Within r²SCAN molecular dynamics, the recoil ejection of H from the surface of H/Si0.5Ge0.5(100)-(2×1) at a coverage of 1 H per dimer atom (25° off-normal (outward) kick at a random open azimuth to the topmost H with 1 H-Ge bond to the surface, 3.461 eV, one trajectory, 1.22 nm² cell, 0 K) is found to have a peak pull-back force F_max(H) of 2.55 eV/Å, a vertical rise Δz of H at maximum force of 0.48 Å, an angle between the flight direction and the surface normal as the H comes clear of 46 degrees, a kinetic energy of the outgoing hydrogen atom transverse to the surface normal as it comes free of 0.19 eV, a kinetic energy of the substrate when H clears the surface of 0.02 eV and a maximum substrate atom displacement at the moment of H escape of 0.03 Å.